{"formula": "2H-AlN", "case": "Co incorporated on the Al sublattice, charge 0, spin 2, about Cs symmetry, nucleus: Al with 4 N at 1.88 to 1.90 Å, 3.13 Å from the atom with the most spin, mean of 2 alike", "xc": "DFT-HSE06", "quadrupole coupling eQVzz/h of ²⁷Al [MHz]": 1.57, "field-gradient asymmetry η": 0.67, "net spin on the atom (in its Voronoi cell) [electrons]": 0.007, "net p spin on the atom (in its PAW sphere) [electrons]": 0.001, "net d spin on the atom (in its PAW sphere) [electrons]": 0.003}
{"formula": "theta-Al2O3", "sg": "C2/m, #12", "case": "complex formed by a vacancy on the Al sublattice and N incorporated on the O sublattice, charge -2, spin 1, on the Al site with 4 O at a mean 1.77 Å and the O site with 3 Al at a mean 1.83 Å, about Cs symmetry, nucleus: Al with 5 O at 1.84 to 2.09 Å and 1 N at 1.93 Å, 1.93 Å from the atom with the most spin, mean of 2 alike", "xc": "DD-PBE0 on HSE06 geometries", "quadrupole coupling eQVzz/h of ²⁷Al [MHz]": -4.11, "net spin on the atom (in its Voronoi cell) [electrons]": 0.008}